* the reaction H2* → 2 H* on Mo(110) precovered with 7.1 CO per nm², 1.12 nm² cell: harmonic transition-state theory on RPBE//rev-vdW-DF2 log₁₀ of the forward rate constant k_f (s⁻¹) at 200 °C 12.6, log₁₀ of the forward rate constant k_f (s⁻¹) at 300 °C 12.7, log₁₀ of the forward rate constant k_f (s⁻¹) at 400 °C 12.7, log10 of the reverse reaction rate per site in s⁻¹ at unit coverages and 300 °C 6.2, log10 of the reactive sticking coefficient at 300 °C, neglecting site blocking by the layer -1.8
* bare TiN(100), ordered monolayer of the sulfonic acid C12H26O3S (R-SO3H → RSO3* + ½ H2, R = dodecyl), 4.48 molecules per nm², 2 per cell: r2SCAN+rVV10 on rev-vdW-DF2 geometries (remark: this kind of calculation missed its lab check; such changes were mostly too negative) coating-induced work function change 0.91 eV